Computed values

DFT (r2SCAN) run on (110)-oriented Ti2TaMn3 surface in P4/mmm, 8.4 Å film (remark: doubtful) finished: magnetic moment per atom = 0.7 μB/atom